Simulation summary

pyrochlore Lu2Ti2O7 in Fd-3m, W substituting for Ti, 1 in 8 / HSE06 (remark: doubtful: differences from other cells or methods may come from unequal k-meshes, smearings or other settings) / largest local magnetic moment (spin contribution): 1.026 Bohr magnetons
ordered Mg₀.₂₅Hg₀.₂₅Zn₀.₅Te in P3m1, No. 156, neutral vacancy on the tellurium sublattice (VTe) (next to 3 Hg and 1 Zn), 32-atom cell, from the pure elements / r2SCAN / ΔEf: 1.91 eV
Fe₂MnNi(112̄0) slab in P3m1, No. 156, 6.1 Å film / r2SCAN+rVV10 (remark: doubtful: the cells may differ in a second way, such as a distortion that only some of them made, so their differences needn't come from the stated change) / work function φ: 3.89 eV
Ba2ScSnO6 in Fm-3m, neutral Sn interstitial, 30-atom cell, from the pure elements / PBEsol / ΔEf: 0.81 eV